DFT results

Within PBEsol on HSE06 geometries, vanadium substituting for hafnium in tetragonal hafnium silicate (space group I41/amd) (charge 0, spin 1/2, about D2d symmetry) is found to have a sum of Hf atomic spin populations of 0.00 electrons, a sum of O atomic spin populations of 0.00 electrons, a sum of Si atomic spin populations of 0.01 electrons and a sum of V atomic spin populations of 0.99 electrons.